Calculated properties

Task: estimate the rev-vdW-DF2 result for F absorbed interstitially just under the (110) surface of Cu (1.8 fluorine atoms per nm², in the most stable of the sites lying 2.15 to 4.3 Å under the surface) (remark: a whole plane shifted sideways, so it may depend on the slab's size; metastable, as a structure with a displaced host atom lies lower).
Answer: largest displacement of a host atom 1.15 Å and strain energy of the host lattice 2.20 eV

Task: estimate the r2SCAN on r2SCAN+rVV10 geometries result for a free-standing (101) film of 6 cation layers cut from tetragonal (P42/nmc) ZrO2 (indexed on a 3.6 × 3.6 × 5.2 Å cell, with 2 H2O taken up on each face, doped with 2 Al for Zr and 1 O vacancy per 45 Å² cell, dopants in the middle layers) (remark: not checked against measurements; the doped film is only metastable).
Answer: solution energy (taking up corundum and giving off monoclinic ZrO2) 1.214 eV per Al